HfZrO4 (P-1), Ar at an interstitial site (Ar_i), chemically ordered alloy | r²SCAN (remark: this charge state isn't settled) | Ar–O nearest-neighbour bond length for charge -1: 2.39 Å